{"compound": "α-gallium nitride", "system": "Mg_{Ga}, -1 charge state, 1 × 10²⁰ defects per cm³, excluding phonon scattering by free carriers", "method": "HSE06 (partly with r2SCAN force constants) + T-matrix and Boltzmann transport", "remark": "the same calculation in r2SCAN missed its lab check on dopants that give free carriers; the defect's scattering is probably a little low", "mean phonon-defect scattering rate from the force-constant change alone (1 THz) [ns⁻¹]": 0.018, "mean phonon-defect scattering rate from the force-constant change alone (1.5 THz) [ns⁻¹]": 0.090, "mean phonon-defect scattering rate from the force-constant change alone (2 THz) [ns⁻¹]": 0.29, "mean phonon-defect scattering rate from the force-constant change alone (3 THz) [ns⁻¹]": 1.7, "mean phonon-defect scattering rate from the force-constant change alone (4 THz) [ns⁻¹]": 11, "mean phonon-defect scattering rate from the force-constant change alone (6 THz) [ns⁻¹]": 14}
{"compound": "magnesium oxide (MgO)", "space_group": "Fm-3m", "system": "Hf_{Mg}, +2 charge state, 1 × 10²⁰ defects per cm³, excluding phonon scattering by free carriers", "method": "HSE06 (partly with r2SCAN force constants) + T-matrix and Boltzmann transport", "remark": "the same calculation in r2SCAN missed its lab check on dopants that give free carriers; the defect's scattering is probably a little low", "mean phonon-defect scattering rate from the force-constant change alone (2 THz) [ns⁻¹]": 0.079, "mean phonon-defect scattering rate from the force-constant change alone (3 THz) [ns⁻¹]": 0.62, "mean phonon-defect scattering rate from the force-constant change alone (4 THz) [ns⁻¹]": 2.1, "mean phonon-defect scattering rate from the force-constant change alone (6 THz) [ns⁻¹]": 11, "mean phonon-defect scattering rate from the force-constant change alone (8 THz) [ns⁻¹]": 88, "mean phonon-defect scattering rate from the force-constant change alone (12 THz) [ns⁻¹]": 200}